Computed values

r2SCAN+rVV10 predicts that Na3Pu2Cl8 (space group C2/m) has an average electron effective mass of 4.50 m0. DFT (r2SCAN) predicts that Tl2MoO2F4 (space group Ama2) has a splitting of the top two valence bands of 0.00 eV. r2SCAN+rVV10 predicts that Ba7AgGa5Se15 (space group P31c) has an avg. Bader vol. (Ag) of 24.4 Å3, an avg. Bader vol. (Ba) of 28.1 Å3, an avg. Bader vol. (Ga) of 13.8 Å3 and an avg. Bader vol. (Se) of 34.8 Å3. DFT (r2SCAN) gives Mg4TaNb3N8 (space group R-3m) a modulus of rigidity (G) of 158 GPa, a Young's modulus E of 384 GPa, a Poisson's coefficient ν of 0.22, a crystallographic density Dx of 6.66 g/cm³, a B of 228 GPa and a Ranganathan–Ostoja-Starzewski anisotropy index of 0.16. DFT (r2SCAN) gives Mg2NbIr3 (space group Cmmm) a volume-normalized absorption cross section of a small nanosphere in water (400–700 nm) of 10 μm²/μm³ and a volume-normalized absorption cross section of a small nanosphere in water (700–1350 nm) of 4.5 μm²/μm³. DFT (r2SCAN) gives titanium(IV) oxide (space group Pnma) a hull distance of 39 meV/atom, a cohesive energy of the solid of 6.74 eV per atom and a crystallographic density Dx of 4.08 g/cm³. Experimentally, TiO2 (phase not stated) has a cohesive energy of 1913 kJ/mol (enthalpy of atomisation at 298.15 K). Experimentally, TiO2 (rutile, P42/mnm) has a density of 4.25 g/cm³. DFT (r2SCAN) predicts that ScMn2BC (space group Cmcm) has a bulk elastic modulus of 170 GPa. DFT (r2SCAN) predicts that Ba3BiRu2O9 (space group P-3m1) has a computed electronic band gap Eg with SOC included of 0.00 eV. DFT (r2SCAN) predicts that PdAuZn2 (space group Pmma) has a computed energy gap of 0.00 eV. DFT (r2SCAN) gives ZrMnAs2 (space group P4/nmm) a 4p orbital population per As atom (occupied states) of 3.7 and a centroid of the occupied As 4p PDOS (EF = 0) of -4.32 eV. r2SCAN+U predicts that Ba2LaWO6 (space group P21/c) has an effective density of states for holes at room temperature of 3.9e+20 per cm³, a VB1–VB2 splitting in the spin channel of the VBM of 0.00 eV and an absolute energy difference between the majority- and minority-spin VBMs of 2.40 eV. DFT (r2SCAN) gives Nb5Cr4Mn (space group P4/mmm) an average QTAIM charge of Nb of 0.42 e, an average QTAIM charge of Cr of -0.34 e and an average QTAIM charge of Mn of -0.73 e. DFT (r2SCAN) gives In5Pb3 (space group P4/mmm) a density of states at the Fermi level with spin-orbit coupling of 0.53 per eV per atom. DFT (r2SCAN) predicts that Ti3VSn2N2 (space group P3m1) has a N(EF) of 0.58 per eV per atom. DFT (r2SCAN) predicts that La2Ga3Ge (space group P-6m2) has an average QTAIM charge of La of 1.43 e, an average QTAIM charge of Ga of -0.62 e and an average QTAIM charge of Ge of -0.98 e. r2SCAN+rVV10 gives ordered CaTe0.5Se0.5 (space group P4/mmm) a principal component of the electric field gradient at the tellurium site of 0.12 ×10²¹ V/m², an asymmetry parameter of the electric field gradient at Te of 0.00, a principal component of the electric field gradient at the selenium site of -0.041 ×10²¹ V/m² and an asymmetry parameter of the electric field gradient at Se of 0.00. DFT (r2SCAN) gives the Mössbauer signal from 119Sn nuclei in AgNiSnS4 (space group Imma) an isomeric shift of Sn referred to CaSnO3 or SnO2 of 1.29 mm/s, a quadrupolar splitting for Sn of 0.57 mm/s, a principal component of the electric field gradient at the tin site of -6.81 ×10²¹ V/m² and an asymmetry parameter of the electric field gradient at Sn of 0.16. DFT (r2SCAN) predicts that YSc3(BO3)4 (space group R32) has a C11 of 317 GPa, a C12 of 152 GPa, a C13 of 104 GPa, a C33 of 198 GPa, a C44 of 42.8 GPa and a C14 of 32.5 GPa. r2SCAN+rVV10 gives Cs2Y2ZrSe6 (space group C2/m) a hull distance of 0.0 meV/atom, a cohesive energy of the solid of 4.87 eV per atom and a crystallographic density Dx of 4.62 g/cm³. r2SCAN+rVV10 gives Rb3Mg2Br2Cl5 (space group I4/mmm) a me* (DOS) of 0.41 m0, a CB effective density of states at room temperature of 6.7e+18 per cm³, a CB1–CB2 separation of 0.66 eV, a mh* of 3.2 m0, a valence-band density-of-states effective mass of 4.5 m0 and an effective density of states for holes at room temperature of 2.4e+20 per cm³. DFT (r2SCAN) predicts that Sc6As2P3S (space group C2/m) has a 3d-projected local density of states at the Fermi level per eV per scandium atom of 0.27, a 4s-projected local density of states at the Fermi level per eV per arsenic atom of 0.001, a 4p-projected local density of states at the Fermi level per eV per arsenic atom of 0.059, a 3p-projected local density of states at the Fermi level per eV per phosphorus atom of 0.046 and a 3p-projected local density of states at the Fermi level per eV per sulfur atom of 0.035. DFT (r2SCAN) gives CuGePSe (space group R3m) a L* value of 64, a redness (a*) of -3, a color parameter b* of -4 and a C* value in CIELAB color space of 5. DFT (r2SCAN) gives Sr2Rh4Sn3Sb (space group P-4m2) a 4d-projected local density of states at the Fermi level per eV per strontium atom of 0.41, a 4d-projected local density of states at the Fermi level per eV per rhodium atom of 0.50, a 5s-projected local density of states at the Fermi level per eV per tin atom of 0.052, a 5p-projected local density of states at the Fermi level per eV per tin atom of 0.41, a 5s-projected local density of states at the Fermi level per eV per antimony atom of 0.027 and a 5p-projected local density of states at the Fermi level per eV per antimony atom of 0.49. r2SCAN shifted to the HSE06 gap predicts that CuHfNS (space group R-3m) has a computed excess of the optical onset over the energy gap of 1.62 eV, an energy at which direct absorption first reaches 10 per micrometre of 3.59 eV, a direct-transition absorption coefficient α(589 nm) of 0.00 per μm and an ideal PCE at 0.5 μm absorber thickness (direct transitions only) of 1.4 %. DFT (r2SCAN) gives YNiAuIn (space group F-43m) a real part of the dielectric function at 633 nm of -8.6 and an imaginary relative permittivity (2nk) at 633 nm of 12. DFT (r2SCAN) gives Cs2YZn3F12 (space group R-3m) a volume-normalized absorption cross section of a small nanosphere in water (400–700 nm) of 2.4 μm²/μm³ and a volume-normalized absorption cross section of a small nanosphere in water (700–1350 nm) of 11 μm²/μm³. DFT (r2SCAN) predicts that Ti4Rh5Al (space group P4/mmm) has an interband imaginary permittivity ε″ at 0.5 eV of 76, an interband imaginary permittivity ε″ at 0.75 eV of 35, an interband imaginary permittivity ε″ at 1 eV of 26, an interband imaginary permittivity ε″ at 1.25 eV of 27, an interband imaginary permittivity ε″ at 1.5 eV of 28 and an interband imaginary permittivity ε″ at 2 eV of 19. DFT (r2SCAN) predicts that BaLa7Mg5Nb3O24 (space group P1) has an average QTAIM charge of Ba of 1.56 e, an average QTAIM charge of La of 2.14 e, an average QTAIM charge of Mg of 1.75 e, an average QTAIM charge of Nb of 2.83 e and an average QTAIM charge of O of -1.41 e. r2SCAN+U+rVV10 predicts that K2CoI4 (space group P21/m) has a distance between the nearest cobalt and iodine atoms of 2.61 Å and a distance between the nearest potassium and iodine atoms of 3.47 Å. DFT (r2SCAN) gives Zr6Co2Rh (space group Immm) a volume per atom of 19.1 A^3/atom. DFT (r2SCAN) gives Hf2Pt (space group I4/mmm) a volume per atom of 19.2 A^3/atom. DFT (r2SCAN) predicts that TiNiAs (space group P-62m) has a 3d-projected local density of states at the Fermi level per eV per titanium atom of 0.36, a 3d-projected local density of states at the Fermi level per eV per nickel atom of 0.10, a 4s-projected local density of states at the Fermi level per eV per arsenic atom of 0.003 and a 4p-projected local density of states at the Fermi level per eV per arsenic atom of 0.017.